DFT results

r²SCAN with half a core hole run on amorphous InGaZnO4, O atom (neighbours Ga at 1.82 Å (which has 4 O), Zn at 1.96 Å (5 O), Zn at 1.98 Å (4 O)), defect-free, quenched sample 8, rearranged to a lower form, 1 eV broadening, energy scale calibrated to ZnO's measured peak (remark: not checked against measurements; a learned potential made the glass) finished: maximum cross-section σ_max of the 1st of 3 O K-edge absorption peaks = 0.93 Mb, cross section at the 2nd of 3 maxima in the O K-edge NEXAFS = 1.07 Mb, absolute height of the 3rd of 3 oxygen K-edge absorption peaks = 0.61 Mb